Calculated properties

Within the study of a defect (r2SCAN, against HSE06's band edges), the point defect Zn_In in ordered In0.25Al0.75As (#215) is found to have a defect's formation energy in mid-gap, under the growth that favours it of -0.15 eV. Within r2SCAN+rVV10, Ga3BiTe2 (#139) is found to have a shear modulus of 30 GPa and a Young's modulus of 75 GPa. Zr4N3 (#12) was studied in r2SCAN, where its surface energy of the lowest termination of the easiest face equals 1.62 J/m² and its work function of the lowest termination of the easiest face equals 2.79 eV. Within r2SCAN+rVV10, ordered Bi2Te2.5S0.5 (#12) is found to have a bulk modulus of 30 GPa.